First-principles data

We ran transition-state theory on optB88-vdW//r2SCAN+rVV10 (no better than guessing on published processes) on the initial uptake of bis(tert-butylimido)bis(dimethylamido)molybdenum after the inhibitor pyridine (100 Pa; a full layer wherever it stays) on bare TiN(100) versus amorphous SiO2 with 4.1 OH per nm² (precursor at 10 Pa) (remark: r2SCAN+rVV10 missed its lab check on sticking probabilities; first steps on ideal surfaces, not a film's selectivity; one patch of a glass that a learned potential made; the slab has a lower form; this approach missed its lab check on selectivity; uptake on SiO2 may be too high; uptake on TiN(100) may be too low) and found that its base-10 logarithm of the TiN(100)-to-SiO2 uptake rate ratio at 150 °C is -50.0, its base-10 logarithm of the TiN(100)-to-SiO2 uptake rate ratio at 250 °C is -42.6 and its base-10 logarithm of the TiN(100)-to-SiO2 uptake rate ratio at 350 °C is -37.5.